Q: What does DFT (LDA) give for rhombohedral NaAgF2 in R-3m?
A: The calculated band gap is 1.94 eV.

Task: estimate the HISS+SOC result for triclinic CsH2N in P1.
Answer: calculated band gap 3.74 eV